{"formula": "cuprite red copper oxide", "case": "H-Cl pair (H(i)–Cl(O)), lowest-energy structure taken separately for each charge", "xc": "HSE06", "remark": "the supercell may bias an open shell's anisotropy; not checked against measurements", "hydrostatic strain-induced shift in formation energy for charge state q = +1 at ΔV/V = -1.5%, with EF at the valence band maximum [meV]": 112, "hydrostatic strain-induced shift in formation energy for charge state q = +1 at ΔV/V = +1.5%, with EF at the valence band maximum [meV]": -124, "change in defect formation energy at -2% biaxial strain in the (001) plane, most favorable orientation, charge state +1, Fermi level at the VBM [meV]": 73, "change in defect formation energy at +2% biaxial strain in the (001) plane, most favorable orientation, charge state +1, Fermi level at the VBM [meV]": 32, "strain-induced shift in formation energy for the lowest-energy defect orientation, uniaxial stress along [110], -1% strain, q = +1, EF = E_VBM [meV]": 4, "strain-induced shift in formation energy for the lowest-energy defect orientation, uniaxial stress along [110], +1% strain, q = +1, EF = E_VBM [meV]": -24}